Q: What does r2SCAN with semicore states give for a Ga atom (bonded to 5 O at 1.86 to 2.09 Å) in amorphous Ga2O3 (defect-free, quenched sample 6) (remark: such values missed their lab check; a learned potential made the glass)?
A: The ⁷¹Ga quadrupolar coupling constant C_Q is -26.9 MHz.

Task: estimate the harmonic transition-state theory on rev-vdW-DF2 result for c-[C(CH₂)CHCHCHCH]* + O* → c-[C(CH)CHCHCHCH]* + OH* on Ir(100) (remark: this method missed its lab check on barriers).
Answer: log10 of the forward rate coefficient in s⁻¹ per surface site at 200 °C, for unit coverages of the reactants 0.9, log10 of the forward rate coefficient in s⁻¹ per surface site at 300 °C, for unit coverages of the reactants 2.9, log10 of the forward rate coefficient in s⁻¹ per surface site at 400 °C, for unit coverages of the reactants 4.4 and 300 °C reverse rate constant per site at unit coverages, log10(k/s⁻¹) 3.5

Task: estimate the HSE06 on r2SCAN geometries result for an H atom (neighbours Ga at 1.61 Å (which has 4 O); nearest O at 2.43 and 2.59 Å) at an O vacancy with two H 3.9 and 4.1 Å away (charge 0; as two H on metals; the missing O was bonded to 3 Ga; the metals nearest to the vacant site are Ga at 2.1 Å, Ga at 2.1 Å, Ga at 2.8 Å, Ga at 2.9 Å and Ga at 2.9 Å) in amorphous In-Ga mixed oxide with a molar In-to-Ga ratio of 1:5 (remark: such values missed their lab check, which had only other elements; a learned potential made the glass; includes a lasting rearrangement of the glass).
Answer: quadrupolar coupling C_Q(²H) 0.059 MHz and EFG asymmetry parameter η 0.17

Task: estimate the PBEsol (partly with r2SCAN force constants) + T-matrix and Boltzmann transport result for a calcium substitutional (CaC) in cubic C (Fd3̄m) (charge state 0, 1×10²⁰ defects per cm³) (remark: the same calculation in r2SCAN missed its lab check; rough, as its electronic state depends on the k-points; the force constants are rough; sensitive to a small gap between the defect's levels).
Answer: lattice thermal conductivity (T = 300 K, boundary mean free path Λb = 20 nm) 59.7 W m⁻¹ K⁻¹, lattice thermal conductivity (T = 300 K, boundary mean free path Λb = 100 nm) 145 W m⁻¹ K⁻¹ and lattice thermal conductivity (T = 300 K, boundary mean free path Λb = 1000 nm) 247 W m⁻¹ K⁻¹

Q: What does r2SCAN+rVV10 give for the etch step (*O)3SiF + HF(g) + H2O(g) → (*O)2SiF2 + *OH + H2O(g) (HF breaking the Si-O back bond, with H2O as the proton's relay) on α-cristobalite SiO2(101) with 4.9 NH2 per nm² (1.63 nm² cell) (remark: not checked against measurements; a proton is already shared or passed in the adsorbed state; other bonds change too; the surface is metastable, as it has a lower form)?
A: The total binding energy of the two coadsorbed reactants relative to the free molecules and surface (negative if bound) is -1.31 eV.

Q: What does r2SCAN molecular dynamics give for one impact of a neutral 75 eV Ar atom on Si(100)-(2×1) surface with all dimers doubly occupied by Cl (one per dimer atom) (θ = 0°, impact point 0.1 Å from the topmost atom, Cl, trajectory 0.10 Å from Cl sitting 1.9 Å above the top and 0.67 Å from top-level Si, T = 0 K, depth measured downward from the host's top atom, negative above it) (remark: one trajectory, not a mean)?
A: The kinetic energy (KE) of the substrate atoms at a simulation time of 37.2 fs is 64.53 eV, the kinetic energy (KE) of the substrate atoms at a simulation time of 69.6 fs is 46.05 eV, the kinetic energy (KE) of the substrate atoms at a simulation time of 152.2 fs is 17.91 eV, the kinetic energy (KE) of the substrate atoms at a simulation time of 236.2 fs is 13.30 eV, the kinetic energy (KE) of the substrate atoms at a simulation time of 278.2 fs is 15.15 eV and the kinetic energy (KE) of the substrate atoms at a simulation time of 362.2 fs is 14.83 eV.

Q: What does LDA give for halite-structure MgO with 1 Ti at Mg sites plus 1 Mg vacancy, 16 formula units per cell (lowest-energy configuration found, zero stress, space group I4/mmm, pseudocubic axes with a ≤ b ≤ c) (remark: the same calculation in PBEsol on the r2SCAN+rVV10 structure missed its lab check)?
A: The high-frequency dielectric constant along a is 3.42, the ε∞ along b is 3.42 and the cc component of the high-frequency dielectric tensor ε∞ is 3.37.

Q: What does r2SCAN+rVV10 give for monoclinic ZrO₂ of space group P21/c doped with Al at a 6.25% cation-site fraction and Cl at a 3.12% anion-site fraction (stress-free, Zr₃₀Al₂O₆₂Cl₂ SQS supercell, one configuration) (remark: not checked against measurements)?
A: The relative energy (polar Pca2_1 phase = 0) is -29.4 meV per formula unit.

Q: What does RPBE//rev-vdW-DF2 give for the reaction ZrI* → Zr* + I* on Si-terminated ZrSi2(021) (axes c < a < b)?
A: The forward barrier Ea,fwd, referenced to the adsorbed reactant is 1.35 eV.

Task: estimate the PBEsol result for the band of the Mo-C stretch of C bonded to three Mo, O and W (mixed with the skeletal bend at C bonded to O and W; skeletal bend at W bonded to five C and four Mo; the higher in wavenumber of 2 such; one mode per cell) at the reacting site after the step W(CO)6 → W(CO)5* + CO* on clean Mo(110) surface (1.1 nm² supercell) (remark: such values missed their lab check in r2SCAN+rVV10; the product may have lower forms).
Answer: harmonic vibrational frequency 458 cm-1

Q: What does r2SCAN+rVV10 give for a loss peak (mostly the scissor of NH2 bonded to two Ru) in the infrared difference spectrum (after less before, reacting groups only, field normal to the surface, 20 cm-1 line width) of the step NH2* → NH* + H* (earlier: NH2 is adsorbed alone) on clean Ru(0001) surface (1.0 nm² supercell) (remark: such values missed their lab check in r2SCAN+rVV10; the product may have lower forms)?
A: The harmonic vibrational frequency is 1548 cm-1.

Q: What does DD-r2SCAN give for a boron-for-beryllium substitution (BBe) in wurtzite BeO (μ_tot(q = -2) = 1 μB, μ_tot(q = -3) = 0 μB, q = -2 in a metastable atomic configuration) (remark: one charge is never the lowest (negative U); such values missed their lab check)?
A: The Franck–Condon energy EFC in final charge state -2, from the ground-state geometry of initial charge state -3 is 2.60 eV and the Franck–Condon energy EFC in final charge state -3, from the ground-state geometry of initial charge state -2 is 2.59 eV.

Q: What does RPBE//rev-vdW-DF2 give for SiH₃Cl* → SiH₂Cl* + H* over Si-terminated tetragonal MoSi₂(112) in the presence of 1.8 C₆H₆ per nm² (1.65 nm² surface supercell) (remark: DFT didn't follow the whole path; the clean surface's cell may differ in width)?
A: The ETS(covered) − ETS(clean), both relative to the gas phase is 0.21 eV.

Q: What does HSE06 on r2SCAN geometries give for a Zn atom (bonded to 4 O; 3.45 Å from the defect) at interstitial H (charge +1; as a hydroxyl; nearest metals In at 2.6 Å, In at 2.7 Å, In at 2.7 Å, In at 2.8 Å and In at 2.9 Å) in amorphous In-Zn mixed oxide with a molar In-to-Zn ratio of 1:1 (remark: such values missed their lab check; a learned potential made the glass)?
A: The ⁶⁷Zn quadrupolar coupling constant C_Q is 18.1 MHz.

Q: What does DD-PBE0 on HSE06 geometries give for a copper-for-germanium substitution (CuGe) in tetragonal GeO₂ (charge -2, spin 1/2, about C2h symmetry, nucleus: O with 2 Ge at 1.82 to 1.83 Å and 1 Cu at 1.95 Å, 1.95 Å from the atom with the most spin, mean of 2 alike)?
A: The isotropic part of the ¹⁷O hyperfine tensor is -54.9 MHz, the axial component of the ¹⁷O hyperfine tensor, (A∥ − A_iso)/2 is -10.6 MHz, the quadrupolar coupling constant χ of oxygen-17 is 7.39 MHz and the integrated spin magnetization in the atom's Voronoi volume is 0.057 electrons.

Q: What does DD-PBE0 on HSE06 geometries give for a nitrogen-for-arsenic substitution adjacent to a tin-for-gallium substitution (NAs–SnGa) in GaAs (charge 0, spin 1/2, about C3v symmetry, nucleus: Sn with 1 N at 2.37 Å and 3 As at 2.67 to 2.68 Å, part of the defect, 2.37 Å from the atom with the most spin) (remark: a mean over unlike nuclei or directions; the isotropic part lacks core polarization)?
A: The a_iso(¹¹⁹Sn) is -7544 MHz and the ¹¹⁹Sn dipolar hyperfine coupling T (A∥ = a_iso + 2T) is -28.6 MHz.

Task: estimate the LAK on r2SCAN geometries result for an O atom (bonded to 2 In and 1 Ga; 3.14 Å from the defect) at interstitial H (charge -1; as a hydroxyl; nearest metals Ga at 2.6 Å, In at 2.7 Å, In at 2.8 Å, In at 3.0 Å and In at 3.4 Å) in amorphous In-Ga-Zn oxide (In:Ga:Zn = 3:2:1) (remark: such values missed their lab check; a learned potential made the glass; it may ionize in a larger cell; metals trap two of the electrons, and in HSE06 such forms are almost never as stable as charge +1).
Answer: C_Q (e²qQ/h) of ¹⁷O 5.58 MHz

Task: estimate the PBEsol ΔSCF on r2SCAN geometries result for a carbon-for-aluminum substitution adjacent to an yttrium-for-aluminum substitution (CAl–YAl) in sapphire (Al₂O₃) (charge -1, atom: Y with 7 O at 1.97 to 2.88 Å, part of the defect) (remark: such values missed their lab check, which had only other elements).
Answer: Y 3d BE shift referenced to the yttrium-on-aluminum defect with charge 0 -0.55 eV

Task: estimate the RPBE//rev-vdW-DF2 result for Co(acac)3 adsorbed on Co/Si-terminated CoSi(100) precovered with 5.1 Cl per nm² (1.56 nm² cell, acac: acetylacetonate) (remark: the same calculation in rev-vdW-DF2 missed its lab check on clean surfaces; it binds differently on the clean surface).
Answer: ΔE_ads relative to the clean surface (positive = weaker adsorption) -0.43 eV

Q: What does DD-PBE0 on HSE06 geometries give for In on Ge's site next to a vacancy of Ge in diamond-cubic Ge (Fd-3m) (at the measured lattice, charge 0, spin 1/2, about C2h symmetry, nucleus: In with 6 Ge at 2.87 to 2.90 Å, part of the defect, 2.87 Å from the atom with the most spin) (remark: probably depends on the cell's size; sensitive to the k-mesh)?
A: The integrated spin magnetization in the atom's Voronoi volume is 0.008 electrons.

Q: What does HSE06 give for interstitial hydrogen near the interface between HfO₂ and Si(001) (0.1 Å into the amorphous HfO2 from interface 2, the lower (001) face of Si against HfO2, bonded to 1 O at charge +1, bonded to 1 H at charge -1) (remark: one site in one model; one charge is only metastable; its rebonding leaves an atom further out short of a bond; its depth differs with its charge; this method missed its lab check)?
A: The ε(+1/0) − E_VBM, Si is 1.52 eV, the depth of the (+1/0) transition level below the Si conduction band edge is -0.39 eV, the defect level (+1/0) above EV of a-HfO₂ is 4.39 eV and the energy from the +1/0 transition level up to the amorphous HfO₂ CBM is 1.17 eV.

Q: What does r2SCAN+rVV10 give for an O atom (in C9H21O3Ti; bonded to C and Ti, and to Hf of the surface) of the adsorbed product of the step O-H* + Ti(OiPr)4 → O-Ti(OiPr)3* + iPrOH on hydroxylated m-HfO₂(001) slab with 7.6 bridge-bonded OH per nm² of surface (surface coverage 0.95 nm⁻²) (remark: the product may have lower forms)?
A: The length of the O–C bond is 1.45 Å, the length of the O–Ti bond is 1.95 Å, the interatomic distance of the O-Hf bond (adsorbate to substrate) is 2.24 Å and the height above the topmost non-hydrogen atom of the adsorbate-free surface is 0.9 Å.

Q: What does r2SCAN+rVV10//rev-vdW-DF2 give for the splitting of surface-bound Si₃H₈ into adsorbed SiH₃SiHSiH₃ and one hydrogen adatom on the silicon-terminated (111) face of NiSi₂ precovered with 15.6 nickel atoms per square nanometer (1.15 nm² surface supercell) (remark: not checked against measurements; an adsorbate has partly split; it may split as it lands; the surface itself rearranges; an adsorbed state may be short-lived)?
A: The surface reaction energy ΔE, each adsorbate in its own cell is 0.14 eV.

Task: estimate the LAK on r2SCAN geometries result for an In atom (bonded to 6 O; 3.45 Å from the defect) at interstitial H (charge -1; as H on metal; nearest metals In at 1.9 Å, In at 2.0 Å, Zn at 2.8 Å, In at 2.9 Å and Zn at 3.1 Å) in amorphous In-Zn mixed oxide with a molar In-to-Zn ratio of 1:2 (remark: such values missed their lab check, which had only other elements; a learned potential made the glass; usually not the lowest form at this charge).
Answer: ¹¹⁵In NMR quadrupolar coupling parameter C_Q -146 MHz

Q: What does LAK on r2SCAN geometries give for an In atom (bonded to 5 O; 3.88 Å from the defect) at an O vacancy holding one H (charge -1; as H on metal; the missing O was bonded to 1 In, 1 Ga and 1 Zn; nearest metals Ga at 1.7 Å, In at 2.2 Å, Zn at 2.4 Å, Zn at 3.1 Å and Zn at 3.2 Å) in a-In–Ga–Zn–O with cation ratio In:Ga:Zn = 1:1:2 (remark: such values missed their lab check, which had only other elements; a learned potential made the glass; it may ionize in a larger cell; metals trap two of the electrons, and in HSE06 such forms are almost never as stable as charge +1)?
A: The ¹¹⁵In NMR quadrupolar coupling parameter C_Q is 224 MHz.

Task: estimate the LDA result for wurtzite AlN with Ca on 2.08% of the cation sites and O on 2.08% of the anion sites (zero external stress, single Al₄₇CaN₄₇O SQS cell, lowest-lying free (unconstrained) switching path found, 48-f.u. cell) (remark: not checked against measurements).
Answer: ΔEsw (switching barrier) 87.1 meV per formula unit

Q: What does LAK on r2SCAN geometries give for a Zn atom (neighbours O at 1.94, 1.98, 2.05, 2.22 and 2.27 Å; nearest metal Ga at 3.12 Å; 3.34 Å from the defect) at an O vacancy with one H 3.6 Å away (charge 0; as H on metal; the missing O was bonded to 2 Ga and 1 Zn; the metals nearest to the vacant site are Ga at 1.6 Å, Ga at 1.8 Å, Zn at 2.1 Å, Ga at 3.2 Å and Ga at 3.3 Å) in amorphous Ga-Zn mixed oxide with a molar Ga-to-Zn ratio of 2:1 (remark: a learned potential made the glass; this form is never the stable one in HSE06)?
A: The s-orbital spin population in the atom's PAW sphere is 0.003 electrons, the p-electron spin moment of the atom within its PAW sphere is 0.003 electrons and the nd↑ − nd↓ in the atom's PAW sphere is 0.004 electrons.

Task: estimate the r2SCAN molecular dynamics result for the recoil ejection of F from the surface of AlN(0001), with NH2 on three in four of the top Al atoms and NH3 on the rest, then modified (NH2 replaced by F: 1.0 per nm²) (PKA: F with 1 F–Al bond to the surface, depth from topmost atom: 0.80 Å, E_PKA = 9.106 eV, direction: outward normal, cell: 1.00 nm², temperature: 0 K, one trajectory).
Answer: vertical rise Δz of F at 47.51 fs 3.58 Å and vertical rise Δz of F at 54.99 fs 4.02 Å

Task: estimate the ωB97M-V/SMD//B3LYP-D4 result for the intermediate minimum along the reaction coordinate for Ge–O scission by H₃PO₄ in the water-solvated GeO₂ model cluster Ge(OH)₃-OGe(OH)₃ (no further explicit waters, etchant at 1 mol/L, associative path; at this point: adduct).
Answer: Ge–O(leaving group) Wiberg bond index 0.32, IAO atomic charge at the Ge centre 1.76 e and IAO partial charge of the leaving oxygen atom -0.78 e

Task: estimate the rev-vdW-DF2 result for a 5-layer stack of InSe in AbbA CaaC AbbA BccB CaaC stacking (sites lettered from the bottom, anions in capitals) (remark: not checked against measurements).
Answer: site-averaged electrostatic potential difference φ_2 − φ_1 (layers indexed bottom to top) 33.4 mV, site-averaged electrostatic potential difference φ_3 − φ_2 (layers indexed bottom to top) -5.8 mV, site-averaged electrostatic potential difference φ_4 − φ_3 (layers indexed bottom to top) -9.3 mV and site-averaged electrostatic potential difference φ_5 − φ_4 (layers indexed bottom to top) -29.0 mV

Task: estimate the B3LYP-D4/C-PCM result for the fifth intermediate in the aqueous cleavage of the Si-O bond of SiF3-OAl(OH)3⁻ (a cluster model of a silicate of Al) by water (3 further explicit waters, in pure water, associative path; at this point: adduct).
Answer: Si–O distance to the leaving group 1.916 Å

Task: estimate the HSE06 on r2SCAN geometries result for cubic BN (F-43m) doped with Ge on 1.56% of the B sites (1.3×10²¹ cm⁻³) (neutral dopants on a regular lattice, r2SCAN cell of the dopant-free crystal, SOC off) (remark: not checked against measurements).
Answer: doping-induced valence band edge shift (aligned at the host cores) -0.040 eV, VBM spectral weight 99 %, Ge character of the VBM 0.3 %, EC(doped) − EC(undoped) with the host cores aligned -0.187 eV, conduction-band-edge spectral weight after doping 98 % and percentage contribution of germanium to the conduction band minimum (CBM) 6.1 %